{"formula": "hexagonal Ca₂V₃O₈", "sg": "P6₃", "xc": "r2SCAN+U", "computed E_gap [eV]": 1.43}
{"formula": "orthorhombic Li₄TaN₃", "sg": "Ibca", "xc": "DFT (r2SCAN)", "computed E_gap [eV]": 3.12}
{"formula": "monoclinic CoMn(PO₄)₂", "sg": "P2₁/m", "xc": "r2SCAN+U", "computed E_gap [eV]": 0.99}
{"formula": "orthorhombic Sr₂MgSbAs", "sg": "Cmc2₁", "xc": "r2SCAN+rVV10", "computed E_gap [eV]": 1.21}
{"formula": "rhombohedral Hf₂ZrC₂", "sg": "R3̄m", "xc": "DFT (r2SCAN)", "computed E_gap [eV]": 0.00}
{"formula": "triclinic AgFeV₂O₇", "sg": "P1̄", "xc": "r2SCAN+U", "computed E_gap [eV]": 1.69}
{"formula": "K3Y(BO3)2", "sg": "Pnnm", "xc": "DFT (r2SCAN)", "computed E_gap [eV]": 3.75}
{"formula": "ZnSiN2", "sg": "I-42d", "xc": "DFT (r2SCAN)", "computed E_gap [eV]": 3.76}
{"formula": "monoclinic Ag₂CdSnTe₃S", "sg": "Cm", "xc": "r2SCAN+rVV10", "computed E_gap [eV]": 0.24}
{"formula": "CaNiPt3O8", "sg": "R-3m", "xc": "r2SCAN+U", "computed E_gap [eV]": 2.24}
{"formula": "cubic VRuAs", "sg": "F4̄3m", "xc": "DFT (r2SCAN)", "computed E_gap [eV]": 0.44}
{"formula": "monoclinic Na₃BO₃", "sg": "P2₁/c", "xc": "DFT (r2SCAN)", "computed E_gap [eV]": 3.73}